At the TASK on r²SCAN geometries level, 4H-SiC (space group P6₃mc) in which B replaces 6.25% of the Si atoms (3.0×10²¹ cm⁻³) (dopants: neutral and periodic, site: hexagonal, neighbors: 4 C, lattice: undoped r2SCAN, site symmetry: 3m, SOC: off) (remark: not checked against measurements; another form is close in energy, and other methods may prefer it; the Fermi level is uncertain) shows a VBM position above EF of 0.362 eV and a height of the conduction-band minimum (CBM) above the Fermi energy of 3.220 eV.
According to HSE06 on r²SCAN geometries, heavily doped InP (F-43m) with 3.12% substitution of P by C ([C] = 6.1×10²⁰ cm⁻³) (periodic impurity array (q = 0), undoped r2SCAN+rVV10 latt. params., w/o SOC) (remark: not checked against measurements) has a distance of EF below the VB edge (undoped host, equal number of holes, jellium countercharge) of 0.185 eV.
According to LAK on r²SCAN geometries, Si3Ge in the P-4m2 structure with 6.25% substitution of Ge by Ga (7.5×10²⁰ cm⁻³) (ordered alloy, periodically repeated neutral dopants, lattice constants fixed at the undoped r2SCAN values, no SOC) (remark: not checked against measurements) has a depth of EF below the valence-band edge for rigid undoped-host bands with the same hole count of 0.279 eV and a rigid-band density of states at the Fermi level of the undoped host at the same hole concentration of 4.5e+21 per eV per cm³.
According to HSE06 on r²SCAN+rVV10 geometries, 2H-MoSe2 (P63/mmc) with Ta on 4.17% of the Mo sites (6.7×10²⁰ cm⁻³) (bulk layered crystal, periodic array of neutral dopants, at the undoped r2SCAN+rVV10 lattice, no spin-orbit coupling) (remark: not checked against measurements) has a depth of EF below the valence-band edge for rigid undoped-host bands with the same hole count of 0.303 eV and a rigid-band density of states at the Fermi level of the undoped host at the same hole concentration of 5e+21 per eV per cm³.
At the TASK on r²SCAN geometries level, Al-doped Si (Fd-3m, 2.3×10²⁰ cm⁻³, 0.463 at.% substitutional Al) (neutral dopants in a periodic supercell, undoped r2SCAN lattice parameters, without SOC) (remark: not checked against measurements) shows a distance of EF below the VB edge (undoped host, equal number of holes, jellium countercharge) of 0.133 eV.
According to TASK on r²SCAN geometries, heavily gallium-doped 4H-SiC (P6_3mc) with 1.56% silicon-site substitution (7.6×10²⁰ cm⁻³) (dopants: neutral and periodic, site: hexagonal, neighbors: 4 C, lattice: undoped r2SCAN, site symmetry: 3m, SOC: off) (remark: not checked against measurements; another form is close in energy, and other methods may prefer it) has a VBM position above EF of 0.119 eV and a height of the conduction-band minimum (CBM) above the Fermi energy of 3.031 eV.
According to LAK on r²SCAN geometries, GaAs (F-43m) with Ge on 1.56% of the As sites (3.4×10²⁰ cm⁻³) (periodic array of neutral dopants, at the undoped r2SCAN lattice, no spin-orbit coupling) (remark: not checked against measurements) has a VBM position above EF of 0.135 eV and a height of the conduction-band minimum (CBM) above the Fermi energy of 1.497 eV.
According to LAK on r²SCAN geometries, zinc-blende SiC (3C, F-43m) containing 4.5×10²⁰ B atoms/cm³ in place of 0.926% of the Si atoms (neutral dopants in a periodic supercell, undoped r2SCAN lattice parameters, without SOC) (remark: not checked against measurements) has a VBM position above EF of 0.061 eV and a height of the conduction-band minimum (CBM) above the Fermi energy of 2.161 eV.